Computed values

Crystal; Symmetry; Functional; Result
NdRh2Si2; I4/mmm; r²SCAN; "optical reflectivity R at 450 nm 38 %; optical reflectivity R at 550 nm 51 %; optical reflectivity R at 633 nm 54 %; optical reflectivity R at 650 nm 55 %"
Y5Zn2Te; I4/mcm; r²SCAN; Fermi-level density of states 0.64 per eV per atom